Calculated properties

Formula	System	Method	Remark	log10 of the reverse rate coefficient in s⁻¹ per surface site at 300 °C, for unit coverages of the reacting species	log10 of the reaction probability per gas-surface collision at 300 °C
the reaction SiH4* → SiH3* + H* on Ru(10-15) precovered with 5.9 Si per nm²	1.35 nm² cell	harmonic transition-state theory on RPBE//rev-vdW-DF2	no saddle was found on the path	4.8	0.0